## θ-Al2O3 [C2/m, No. 12], O vacancy next to H in an interstitial position, 0 charge state, spin-1/2, at the O site with 3 Al neighbors at an average distance of 1.79 Å, near-Cs symmetry
r2SCAN on HSE06 geometries results
remark: this charge is never the stable one
net spin on all the Al atoms: 0.56 electrons
net spin on all the H atoms: 0.19 electrons
net spin on all the O atoms: 0.25 electrons

## AlN, Al-site Ca next to Al-site Ge, charge state +1, total spin 1/2, approximate point group C1
PBEsol on HSE06 geometries results
net spin on all the Al atoms: 0.02 electrons
net spin on all the Ca atoms: 0.05 electrons
net spin on all the Ge atoms: 0.00 electrons
net spin on all the N atoms: 0.94 electrons

## HfZrO4 [Pc, No. 7], Zr-site Al next to Hf-site Ti, polar orthorhombic polymorph, (001) planes occupied alternately by hafnium and zirconium, defect with net charge 0, electron spin 1/2 and symmetry close to C1
DD-PBE0 on HSE06 geometries results
remark: a lower, rearranged state exists
net spin on all the Al atoms: -0.01 electrons
net spin on all the Hf atoms: -0.01 electrons
net spin on all the O atoms: 1.03 electrons
net spin on all the Ti atoms: 0.00 electrons
net spin on all the Zr atoms: -0.01 electrons